| Crystal | Symmetry | Case | Functional | Remark | Result |
|---|---|---|---|---|---|
| Ta3Nb4(110) | I4/mmm, #139 | 11.6 Å film | BEEF-vdW | doubtful: it includes the strain energy of another functional's geometry | surface energy per unit area 2.35 J/m2 |
| Ti2Au | I4/mmm, #139 | - | DFT (r2SCAN) | - | formation energy per atom -0.38 eV/atom |
| SrGaNbO5 | C2/c | - | HSE06+BSE | - | binding energy of the first direct exciton 0.802 eV; reflectance (589 nm) 13.73 %; refractive index at 589 nm 2.177 |
| CaCo3Ga2 | P6/mmm | - | DFT (r2SCAN) | - | DOS near EF (about ±0.4 eV) 0.645 states/eV per atom; spin polarization P close to the Fermi level -44.82 %; highest spin moment of any atom 1.694 Bohr magnetons |